First-principles data

Within r²SCAN, a Hf substitutional on vanadium (Hf_{V}) in Mo7V (R-3m) (1 out of 4) is found to have a density of electronic states g(E) within roughly 0.4 eV on either side of the Fermi level of 0.510 states/eV per atom.
Within HSE, Al8CuTi2W (Amm2) is found to have a density of electronic states g(E) within roughly 0.4 eV on either side of the Fermi level of 0.323 states/eV per atom.
Ag8Ca3Ge6Sc2Sr (Fmm2) was studied in HSE, where its density of electronic states g(E) within roughly 0.4 eV on either side of the Fermi level equals 0.350 states/eV per atom.
Neutral antisite Pb on the S sublattice (Pb_{S}) in PbS6Ta3 (P63/mcm) (supercell size: 40 atoms) was studied in HSE, where its density of electronic states g(E) within roughly 0.4 eV on either side of the Fermi level equals 0.238 states/eV per atom.
Co4Hf3Si6Zr3 (Amm2) was studied in HSE, where its density of electronic states g(E) within roughly 0.4 eV on either side of the Fermi level equals 0.514 states/eV per atom.
Within PBEsol+D3, a Ge substitutional on Al (Ge_{Al}) in purple gold (Al2Au) (1 out of 16) is found to have a density of electronic states g(E) within roughly 0.4 eV on either side of the Fermi level of 0.275 states/eV per atom.
Within r²SCAN, neutral antisite Mg on the Ir sublattice (Mg_{Ir}) in InIr2Mg (P4/mmm) (supercell size: 32 atoms) is found to have a density of electronic states g(E) within roughly 0.4 eV on either side of the Fermi level of 0.277 states/eV per atom.
Neutral antisite In on the Au sublattice (In_{Au}) in AuIn2Na3 (Fd-3m) (supercell size: 24 atoms) was studied in GAM, where its density of electronic states g(E) within roughly 0.4 eV on either side of the Fermi level equals 0.381 states/eV per atom.
La3Pd (Cmcm) was studied in GGA-PBEsol, where its density of electronic states g(E) within roughly 0.4 eV on either side of the Fermi level equals 1.281 states/eV per atom.
NiSb2Ti3Zr3 (P31m) was studied in GGA-PBEsol, where its density of electronic states g(E) within roughly 0.4 eV on either side of the Fermi level equals 0.992 states/eV per atom.
Within rev-vdW-DF2, a Hf substitutional on Zr (Hf_{Zr}) in C2NZr6 (P-31m) (1 out of 18) (remark: doubtful: the cells may differ in a second way, such as a distortion that only some of them made, so their differences needn't come from the stated change) is found to have a density of electronic states g(E) within roughly 0.4 eV on either side of the Fermi level of 0.819 states/eV per atom.
Within GGA-PBEsol, a neutral vacant Mo site (Va_{Mo}) (next to 11 Al and 1 Ti) in Al8Mo2Ti (Cm) (supercell size: 33 atoms) is found to have a density of electronic states g(E) within roughly 0.4 eV on either side of the Fermi level of 0.440 states/eV per atom.
Within r²SCAN, C2PtV5 (Immm) is found to have a density of electronic states g(E) within roughly 0.4 eV on either side of the Fermi level of 0.836 states/eV per atom, a G_Hill of 65.33 GPa, an E_VRH of 180.6 GPa, a polycrystalline Poisson's ratio ν (Hill average) of 0.382, a longitudinal wave speed cL in a polycrystal of 6.299 km s⁻¹ and a vt (polycrystal) of 2.755 km s⁻¹.
Within r²SCAN, the neutral Se self-interstitial (Se_{i}) in LaSe5Y4 (R-3m) (supercell size: 30 atoms) is found to have a density of electronic states g(E) within roughly 0.4 eV on either side of the Fermi level of 0.438 states/eV per atom.
A neutral vacant Si site (Va_{Si}) (next to 2 Hf, 1 Mo, 9 Si and 2 W) in HfMo2Si8W (Cmmm) (supercell size: 24 atoms) was studied in GGA-PBEsol (remark: doubtful: a label or description may not fit the structure that was computed), where its density of electronic states g(E) within roughly 0.4 eV on either side of the Fermi level equals 0.382 states/eV per atom.
A neutral Ta vacancy (site 3 of 3) in Ta5Mo3 (P4/mmm) (32-atom cell) was studied in HSE, where its density of electronic states g(E) within roughly 0.4 eV on either side of the Fermi level equals 0.789 states/eV per atom.
Within r2SCAN+D3(BJ), a Pd substitutional on Ta (Pd_{Ta}) (site 2 of 2) in 6R-Se2Ta (1 out of 8) is found to have a density of electronic states g(E) within roughly 0.4 eV on either side of the Fermi level of 0.335 states/eV per atom.
A neutral vacant Mo site (Va_{Mo}) in filled beta-manganese Co2Mo3N (supercell size: 24 atoms) was studied in r2SCAN+rVV10, where its density of electronic states g(E) within roughly 0.4 eV on either side of the Fermi level equals 0.799 states/eV per atom, its spin polarization ratio near the Fermi energy equals -33.07 %, its total spin magnetic moment of the cell equals 12.92 Bohr magnetons and its maximum atom-resolved spin moment equals 1.776 Bohr magnetons.
A La substitutional on Nb (La_{Nb}) (site 1 of 3) in NbSe2 (P-6m2) (1 out of 12) was studied in HSE06+D3(BJ), where its density of electronic states g(E) within roughly 0.4 eV on either side of the Fermi level equals 0.569 states/eV per atom.
A Cu substitutional on Zn (Cu_{Zn}) in ordered Mg2.5Zn0.5Ag (Pbam) (1 out of 4) was studied in GGA-PBEsol, where its density of electronic states g(E) within roughly 0.4 eV on either side of the Fermi level equals 0.298 states/eV per atom.
Within HSE, As2Cu2PSbSn2 (P1) is found to have a density of electronic states g(E) within roughly 0.4 eV on either side of the Fermi level of 0.356 states/eV per atom.
BaMgIn3 (I-4m2) was studied in r2SCAN+D3(BJ), where its density of electronic states g(E) within roughly 0.4 eV on either side of the Fermi level equals 0.294 states/eV per atom.
A neutral Al-on-La antisite (site 1 of 4) in La9AlSn2 (P4/mmm) (24-atom cell) was studied in BLYP, where its density of electronic states g(E) within roughly 0.4 eV on either side of the Fermi level equals 1.169 states/eV per atom.
AsScTe (P4/nmm) was studied in M06-SX, where its density of electronic states g(E) within roughly 0.4 eV on either side of the Fermi level equals 0.212 states/eV per atom.